At the r²SCAN level, FeCoNi6 [Cmcm, orthorhombic] (+1% biaxial strain parallel to (010), zero out-of-plane strain) shows an average DOS within approximately ±0.4 eV of the Fermi level of 0.866 states/eV per atom, a spin polarization near the Fermi level of -68.50 %, a maximum atom-resolved spin moment of 3.214 Bohr magnetons, a strain-induced change in total energy of 3.120 meV per atom and an average in-plane stress (tensile positive) of 4.457 GPa.